Calculated properties

ωB97M-V//r²SCAN+rVV10 gives the reaction O-[C3H9Si]* + Hf(NMe2)4 → O-Hf(NMe2)3* + [C3H9Si]NMe2 (Hf(NMe2)4 = tetrakis(dimethylamido)hafnium) at a full inhibitor layer of (dimethylamino)trimethylsilane (bound by SiMe3(NMe2) + H* → SiC3H9* + C2H7N; 2.0 per nm²) on β-Si3N4(0001) with 6.0 OH and 6.0 NH per nm² (1.50 nm² cell) (remark: not checked against measurements; from a constrained structure, not a true saddle; the slab has a lower form) an E$_{TS}$ − E(separated reactants) of 1.55 eV and a reaction barrier from the adsorbed state of 2.16 eV.
ωB97M-V/SMD//B3LYP-D4 with no outer waters gives the aqueous conversion of [Co(C3H10N2)(H2O)4]²⁺ (octahedral, quartet, ligand bound by 2 amine N) to [Co(C3H10N2)(H2O)3]²⁺ (trigonal bipyramidal, quartet, ligand bound by 2 amine N) (balanced by liquid water; ligand, in any protonation state: 1,3-diaminopropane) (remark: not checked against measurements) a ΔG⦵ at 25 °C of 13.0 kJ/mol.
r²SCAN with semicore states gives a Ga atom (bonded to 4 O at 1.84 to 1.88 Å) in amorphous indium gallium zinc oxide with an atomic ratio of In:Ga:Zn = 1:3:2 (defect-free, quenched sample 7) (remark: such values missed their lab check; a learned potential made the glass) a C_Q (e²qQ/h) of ⁷¹Ga of -18.2 MHz.
rev-vdW-DF2 predicts that gaseous Al2I6 in the saturated vapor over solid Al2I6 (molecular crystal, space group P21/c, 2 formula units per primitive cell) (remark: this method missed its lab check on differences between like compounds; melting and decomposition are ignored; a very soft mode may overstate the entropy and pressure; this functional's sublimation energies depend on the pseudopotentials) has a mole fraction in the saturated vapor at a total pressure of 1 Torr of 0.80.
rev-vdW-DF2 with HSE06 band edges predicts that substitutional B on the O site (BO) in m-HfO$_2$ (on the 4e site with 3 Hf + 1 O neighbours at a mean 2.19 Å, with the pure elements as reservoirs) (remark: not checked against measurements) has an energy of defect formation with the Fermi level at the gap centre of 6.17 eV and a defect charge state q (E$_F$ at midgap) of 3 e.
ωB97M-V//r²SCAN+rVV10 gives the reaction Mo(CO)6 → Mo(CO)5* + CO at a full inhibitor layer of butylphosphonic acid (bound by BuPO3H2 + OH* → PC4H10O3* + H2O; 3.4 per nm²), less one molecule per cell, on amorphous SiO$_2$ surface bearing 4.1 OH groups per nm² (1.45 nm² cell) (remark: not checked against measurements; one patch of a glass that a learned potential made; the slab has a lower form) a ΔE, separated reactants → adsorbed products of 0.61 eV and a reaction energy from the separated reactants to the separated products of 0.78 eV.
DFT-LDA predicts that zinc blende AlN with Ga on 83.3% of the cation sites (stress-free, one quasi-random Ga40Al8N48 cell) has an a-axis lattice parameter of 4.438 angstrom.
HISS predicts that the F_O defect in a-Ga-Zn-O (Ga/Zn = 1/5) (mean over sites, Fermi level at the conduction band minimum, against ½F2 and ½O2) (remark: a learned potential made the glass; not checked against measurements) has a defect formation energy, q = +1 of -0.18 eV.
r²SCAN+rVV10 predicts that the F$_2$/MgO(100) adsorption system with a bare substrate (coverage 0.71 per nm², reacted: split into 2 × F (on Mg), 1 F-F bond opened) has a net Bader charge on the adsorbate's original atoms of -1.85 e and a vacuum energy level shift on adsorption of 0.55 eV.
LAK on r²SCAN geometries gives a Ga atom (bonded to 4 O; 3.88 Å from the defect) at an O vacancy holding two H (charge 0; as two H on metals; the missing O was bonded to 1 In, 1 Ga and 1 Zn; nearest metals Zn at 2.6 Å, In at 2.6 Å, Ga at 2.7 Å, Zn at 2.9 Å and Zn at 3.2 Å) in low-density amorphous InGaZnO$_4$ (5.53 g/cm³) (remark: such values missed their lab check; a learned potential made the glass; the sign means little, as η is near 1) a C_Q (e²qQ/h) of ⁷¹Ga of -16.9 MHz.
B2GP-PLYP-D3(BJ)//ωB97X-D3(BJ) predicts that dissociative electron ionisation of isolated SnH(NH$_2$)$_2$ (products: SnH(NH$_2$), NH$_2$⁺, 2 e⁻) (remark: not checked against measurements) has a thermodynamic threshold (T = 0 K) of 12.59 eV.
GGA-PBEsol predicts that interstitial N in α-Al2O3 in R-3c (in the lowest form on its migration path) (remark: depends on the cell's size; not checked against measurements) has a P$_{min}$ (q = +3, E$_F$ at VBM), lowest principal value of the elastic dipole tensor P$_{ij}$ (P > 0 for expansion) of 2.5 eV, a middle of the three eigenvalues of the elastic dipole P, charge state q = +3, Fermi level pinned at the VBM, P > 0 for expansion of 2.5 eV and a P$_1$ in the +3 charge state for E$_F$ = E$_v$ (elastic dipole principal values ordered P$_1$ ≥ P$_2$ ≥ P$_3$, positive for dilatation of the crystal) of 42.0 eV.
B2GP-PLYP-D3(BJ)//ωB97X-D3(BJ) gives the gas-phase dissociation GeCl2(OMe) → GeCl2 + OCH3 (remark: not checked against measurements) an energy required to break the bond at T = 0 K of 1.75 eV.
transition-state theory on ωB97M-V//r²SCAN+rVV10 gives tetrakis(dimethylamido)hafnium adsorbed on a full inhibitor layer of aniline (bound by aniline + OH* → C6H6N* + H2O; 2.3 per nm²) on hydroxylated m-ZrO$_2$(-111) surface (4.5 bridging OH/nm²) (1.33 nm² cell, gas at 10 Pa) (remark: not checked against measurements; it binds more strongly between the inhibitors; rates may be too high at low temperature; with estimated vibrations) a log10 of the equilibrium fractional coverage by the intact molecule at 250 °C, ignoring reactions of -5.7.
r²SCAN+rVV10 predicts that the reaction Ru(PhEt)(Et-chd) → RuC8H12* + C8H10* (Ru(PhEt)(Et-chd) = (1-ethyl-1,4-cyclohexadiene)(ethylbenzene)ruthenium) on amorphous Ta$_2$O$_5$ surface bearing 4.7 OH groups per nm² (1.27 nm² cell) (remark: this method missed its lab check on barriers; a lower path may exist; crowded by its periodic images; one patch of a glass that a learned potential made; the saddle may be that of another motion; the slab has a lower form) has a reaction barrier from the adsorbed state of 1.76 eV and an E$_{TS}$ − E(separated reactants) of 0.28 eV.
r²SCAN+rVV10 gives the reaction B-O + H2O → B-OH + H-O of one molecule with one B-O bond in borosilicate glass (BSG) with 4 B atoms per 15 Si atoms (Si$_{30}$B$_8$O$_{72}$ cell) (at one 1.37 Å bond picked for a low transition state, with the attacked B bonded to 3 O, and the leaving O to 1 B and 1 Si at an angle of 124° to the bond, with the molecule beside it, before it reacts) (remark: the glass is a bond-switching model) a B–O distance for the scissile bond (attacked to departing atom) of 1.42 angstrom, a B···O separation of the attacked centre and the guest molecule's O of 1.71 angstrom, an O(molecule)–H(transferred) distance of 0.98 angstrom and a distance of the transferred hydrogen atom from the leaving oxygen atom of 2.43 angstrom.